First-principles data

| Formula | Case | Method | Remark | Switching barrier [meV per formula unit] |
|---|---|---|---|---|
| Ba-substituted polar orthorhombic ZrO2 with Ba on 3.12% of cation sites and 1.56% of the O sites vacant to compensate it | (111) thin film, in-plane biaxial strain +2%, one Zr31BaO63 quasirandom supercell, homogeneous ferroelectric switching along the Pbcm path in which O²⁻ penetrates the cation planes | HSE06 on r²SCAN+rVV10 geometries | not checked against measurements | 167.4 |